crystal, symmetry, system, functional, remark, result
In3Al3PSb5, "P3m1, trigonal", -, PBEsol, without LO-TO splitting, highest zone-center phonon 406 cm-1
B31 nickel monosilicide, -, +1.5% (001) biaxial strain, PBEsol, -, "density of states within about 0.2 eV of the Fermi level 0.242 states/eV per atom; energy relative to the unstrained cell 4.929 meV/atom; mean in-plane stress, positive in tension 4.420 GPa"
CaZnSSe, "Pmm2, orthorhombic", -, GW (G0W0 from HSE06), -, calculated smallest direct gap 3.507 eV
RhNiMg2, "P4/mmm, tetragonal", -, RPA@r2SCAN, -, formation energy -0.3 eV/atom